Compound, Space group, Case, Method, Result
Na3TeF, Pm-3m, "point defect S_Te, 1 out of 8", r2SCAN, median optical transition energy 6.147 eV
BaRa2Al3Si3H3, R3, -, HSE06, median optical transition energy 3.565 eV; enthalpy of mixing ΔH_mix from the P3m1 end members RaAlSiH and BaAlSiH 1.832 meV per atom
CsKTeCl4I2, I-4m2, -, TASK, median optical transition energy 5.505 eV
Cd5BeS3Te3, Cm, -, r2SCAN, median optical transition energy 5.163 eV
tin silicide SnSi, P21, -, r2SCAN, median optical transition energy 2.406 eV; ΔH_mix from the P43212 end members Si and Sn 120.4 meV per atom
WMoSTe3, P21/m, -, rev-vdW-DF2, median optical transition energy 3.165 eV; orientationally averaged effective hole mass (harmonic average) 1.912 m_0
SnSi3, P1, -, r2SCAN, median optical transition energy 2.801 eV; ΔH_mix from the P43212 end members Si and Sn 97.07 meV per atom
Pd2SiGeSe6, Cm, -, rev-vdW-DF2, median optical transition energy 2.959 eV; enthalpy of mixing ΔH_mix from the C2/m end members PdGeSe3 and PdSiSe3 1.045 meV per atom; orientationally averaged effective hole mass (harmonic average) 1.186 m_0
Bi2GeO5, Cmc21, -, GW (G₀W₀@HSE06), median optical transition energy 8.554 eV
In5SbP2S3, Pmm2, -, HSE06, median optical transition energy 5.123 eV; enthalpy of mixing ΔH_mix from the Pmm2 end members In5Sb3S3 and In5P3S3 15.76 meV per atom
GaGeS3, P-31m, -, HSE06+D3, median optical transition energy 6.558 eV
RaNa2SiS4, I-42m, -, HSE06, median optical transition energy 7.764 eV
RaNaAgSiS4, C2, -, MS-B86bl, median optical transition energy 6.751 eV; enthalpy of mixing ΔH_mix from the I222 end members RaAg2SiS4 and RaNa2SiS4 2.721 meV per atom
lutetium zirconium titanium oxide Lu2ZrTiO7, Imma, -, DD-r2SCANH, median optical transition energy 10.16 eV
Zn3TeSe2, I212121, -, LDA, median optical transition energy 3.928 eV
Ag3PO4, R3c, -, HLE16, median optical transition energy 10.75 eV